Calculated properties

Q: What does DLPNO-CCSD(T)/CBS//B3LYP-D4 plus ωB97M-V/SMD solvation give for the aq. reaction forming H3PO4 plus SiF3(OH) from H2O plus SiF3(OP(O)(OH)2) (undissociated solutes at 1 mol L⁻¹ in pure water, no explicit solvent molecules) (remark: checked against only a few measurements)?
A: The ΔG of reaction (25 °C) is -22.6 kJ/mol.

Q: What does DLPNO-CCSD(T)/CBS//B3LYP-D4 plus ωB97M-V/SMD solvation give for HCl(aq) + Zn(OH)(OSn(OH)3)(H2O)2(aq) → SnCl(OH)3(aq) + Zn(OH)2(H2O)2(aq) (undissociated solutes at 1 mol L⁻¹ in pure water, no explicit solvent molecules) (remark: checked against only a few measurements)?
A: The ΔG of reaction (25 °C) is -53.7 kJ/mol.

Q: What does ωB97M-V/SMD//B3LYP-D4 give for the solution-phase reaction Si(OH)2(OSiH3)(CH2CH3) + H2O → Si(OH)3(CH2CH3) + SiH3(OH) (solvent: water) (undissociated solutes at 1 mol L⁻¹ in pure water, no explicit solvent molecules) (remark: checked against only a few measurements)?
A: The ΔG of reaction (25 °C) is 6.6 kJ/mol and the electronic energy difference ΔEel (products minus reactants) is 20.6 kJ/mol.

Task: estimate the ωB97M-V/SMD//B3LYP-D4 result for the solution-phase reaction H2O2 + GeHF2(SiH3) → H2O + GeHF2(OSiH3) (solvent: water) (undissociated solutes at 1 mol L⁻¹ in pure water, no explicit solvent molecules) (remark: checked against only a few measurements).
Answer: ΔG of reaction (25 °C) -441.2 kJ/mol and electronic energy difference ΔEel (products minus reactants) -457.5 kJ/mol

Task: estimate the ωB97M-V/C-PCM//B3LYP-D4 result for the solution-phase reaction HF + Si(OH)3(NHSiF3) → SiF3(NH2) + SiF(OH)3 (solvent: water) (undissociated solutes at 1 mol L⁻¹ in pure water, no explicit solvent molecules) (remark: checked against only a few measurements).
Answer: ΔG of reaction (25 °C) -79.3 kJ/mol

Q: What does PBE0-D3(BJ)/SMD//B3LYP-D4 give for the aq. reaction forming Si(OH)4 plus AlBr(OH)2(H2O) from HBr plus Si(OH)3(OAl(OH)2(H2O)) (undissociated solutes at 1 mol L⁻¹ in pure water, no explicit solvent molecules) (remark: checked against only a few measurements)?
A: The ΔG of reaction (25 °C) is -23.7 kJ/mol.

Task: estimate the DLPNO-CCSD(T)/CBS//B3LYP-D4 plus ωB97M-V/SMD solvation result for the aqueous reaction H3PO4 + Si(OH)2(NHSiH3)2 → SiH3(NH2) + Si(OH)2(NHSiH3)(OP(O)(OH)2) (undissociated molecules at 1 mol/L in pure water, no explicit solvent) (remark: checked against only a few measurements).
Answer: ΔG of reaction (25 °C) -31.8 kJ/mol

Q: What does ωB97M-V/SMD//B3LYP-D4 give for the solution-phase reaction H2O + SiH(OH)(SiH3)(SnH3) → Si(OH)2(SiH3)(SnH3) + H2 (solvent: water) (undissociated solutes at 1 mol L⁻¹ in pure water, no explicit solvent molecules) (remark: checked against only a few measurements)?
A: The ΔG of reaction (25 °C) is -74.1 kJ/mol and the electronic energy difference ΔEel (products minus reactants) is -61.2 kJ/mol.